Computed values

Crystal	Space group	System	Method	Result
Al3CoMn2	P4/mmm, No. 123	Mn_Al^{0} (12-fold site), 24-atom simulation cell	PBEsol+DMFT	largest lasting moment of a d shell in the paramagnet 3.180 μB; largest instantaneous moment of a d shell 3.440 μB
PdSbF6	Fm-3m, No. 225	Va_Pd^{0}, 32-atom simulation cell	PBEsol+DMFT	largest lasting moment of a d shell in the paramagnet 1.866 μB; largest instantaneous moment of a d shell 1.903 μB
Fe3MnHf2	R-3m, No. 166	-	PBEsol+DMFT	largest lasting moment of a d shell in the paramagnet 1.086 μB; largest instantaneous moment of a d shell 2.284 μB; mass enhancement of the quasiparticles 1.926
VLiSe2	R3m, No. 160	-	PBEsol+DMFT	largest lasting moment of a d shell in the paramagnet 0.175 μB; largest instantaneous moment of a d shell 1.925 μB